Task: estimate the rev-vdW-DF2 result for GeIn2Te4 (R-3m).
Answer: formation energy -0.2 eV/atom

Q: What does DFT-PBEsol give for Ni2In (Pnma)?
A: The formation energy is -0.1 eV/atom.

Q: What does rev-vdW-DF2 give for BiTe2Br4 (P-1)?
A: The formation energy is -0.7 eV/atom.

Q: What does DFT-r2SCAN give for NiGe3S4 (Pmmm) (remark: doubtful: it includes the strain energy of another functional's geometry)?
A: The formation energy is -0.2 eV/atom.

Q: What does r2SCAN+D3(BJ) give for HfMo2S8 (P-3m1)?
A: The formation energy is -0.7 eV/atom.

Q: What does rSCAN give for TiIr2Ge (Fm-3m) (remark: doubtful: it includes the strain energy of another functional's geometry)?
A: The formation energy is -0.4 eV/atom.

Task: estimate the DFT-r2SCAN result for PtAu3Cu2Al10 (Amm2).
Answer: formation energy -0.2 eV/atom

Task: estimate the DFT-r2SCAN result for MgLi2SiS4 (I-42m).
Answer: formation energy -1.3 eV/atom